DFT results

* IGZO (P2/m, monoclinic), pair made of a fluorine interstitial and a fluorine interstitial, ordered alloy structure: PBE0 transition level above valence band (0/-2) 2.34 eV
* 4H-silicon carbide (P6_3mc, hexagonal), pair made of a nitrogen dopant on a carbon site and a magnesium dopant on a silicon site: HSE06 transition level above valence band (+1/0) 0.29 eV, transition level below conduction band (+1/0) 2.85 eV, transition level above valence band (0/-1) 0.69 eV, transition level below conduction band (0/-1) 2.45 eV
* Ru3Al2Si3 (P-1), interstitial Al: r2SCAN with HSE06 band edges (remark: further charges may be stable) transition level above valence band (+3/+1) 0.41 eV, transition level below conduction band (+3/+1) 0.19 eV
* ZnSc2O4 (Fd-3m), Co on Zn's site: HSE06 transition level above valence band (+2/+1) 0.16 eV, transition level below conduction band (+2/+1) 4.72 eV, transition level above valence band (+1/0) 1.32 eV, transition level below conduction band (+1/0) 3.56 eV
* Ca4Si2O7F2 (P21/c), Al on Si's site, site 4e at 0.23 0.19 0.63: HSE06 transition level above valence band (0/-1) 1.23 eV, transition level below conduction band (0/-1) 5.22 eV
* lanthanum copper oxysulfide (P4/nmm, tetragonal), vacant oxygen site: DD-RSH-CAM (remark: further charges may be stable) transition level above valence band (+2/+1) 1.55 eV, transition level below conduction band (+2/+1) 1.99 eV, transition level above valence band (+1/0) 2.51 eV, transition level below conduction band (+1/0) 1.04 eV
* wurtzite boron phosphide (P6_3mc, hexagonal), germanium dopant on a boron site: r2SCAN with HSE06 band edges transition level above valence band (+1/0) 1.65 eV, transition level below conduction band (+1/0) 0.06 eV
* Sr2InNbO6 (P21/c), F on O's site, site 4e at 0.26 0.73 0.46: HSE06 (remark: further charges may be stable) transition level above valence band (+1/0) 4.45 eV, transition level below conduction band (+1/0) 0.83 eV
* Mg3CdTe4 (P-43m, cubic), nickel dopant on a magnesium site: HSE06 transition level above valence band (0/-1) 1.70 eV, transition level below conduction band (0/-1) 1.06 eV
* bixbyite indium oxide (Ia-3, cubic), pair made of a vacant indium site and a magnesium dopant on an indium site: r²SCAN transition level above valence band (0/-1) 0.85 eV, transition level above valence band (-1/-3) 1.72 eV
* MgHgSe2 (P3m1, trigonal), mercury interstitial: r2SCAN+rVV10 with HSE06 band edges (remark: further charges may be stable) transition level above valence band (+2/0) 0.86 eV, transition level below conduction band (+2/0) 0.29 eV
* 2H-tungsten diselenide, pair made of a vacant tungsten site and a vacant tungsten site: HSE06 (remark: the host may rearrange around v_W–v_W(-1)) transition level above valence band (0/-1) 0.63 eV, transition level below conduction band (0/-1) 0.82 eV, transition level above valence band (-1/-2) 0.80 eV, transition level below conduction band (-1/-2) 0.65 eV
* θ-alumina, pair made of a vacant oxygen site and a gallium dopant on an aluminum site: PBE0 (remark: Ga_Al–v_O(+2) has rearranged away from the named sites) transition level above valence band (+2/0) 3.07 eV
* sinnerite (Cu6As4S9), fluorine dopant on a sulfur site, crystallographic site 1a located at 0.25, 0.49, 1.01: HSE06 (remark: further charges may be stable) transition level above valence band (0/-1) 0.37 eV, transition level below conduction band (0/-1) 0.74 eV
* Li5ReO6 (C2/m, monoclinic), vacant lithium site, Wyck. 4h, x/a = 0, y/b = 0.17, z/c = 0.5: HSE06 (remark: further charges may be stable) transition level above valence band (+1/-1) 1.15 eV, transition level below conduction band (+1/-1) 2.45 eV
* Cu2CdSnTe4 (I-42m), interstitial H: r2SCAN+rVV10 with HSE06 band edges transition level above valence band (+1/-1) 0.58 eV, transition level below conduction band (+1/-1) 0.13 eV